Simulation summary

| Crystal | Symmetry | System | Functional | Remark | Result |
|---|---|---|---|---|---|
| an extra Co atom in fluorosilicate glass (SiOF) with 7% F | - | charge -1, mean over cells' lowest sites | DFT-r2SCAN | this method missed its lab check; the glass is a bond-switching model | minimum interatomic distance to Co 2.01 Å |
| an extra Co atom in hydrogenated amorphous silicon carbide (SiC:H) with 42% H | - | charge +2, mean over cells' lowest sites | DFT-r2SCAN | this method missed its lab check; the glass is a bond-switching model; charge or spin leaves the guest in some cells | minimum interatomic distance to Co 1.57 Å |
| Ru | P63/mmc | Co_Ru at the prismatic ⟨a⟩ edge dislocation, b = 1/3⟨11-20⟩, ξ ∥ [0001], gliding on (1-100), periodic images of the defect 8.5 Å apart along the line | DFT-PBEsol | - | Co nearest-neighbour distance in bulk 2.61 Å; Lowdin charge of Co, bulk 0.36 e |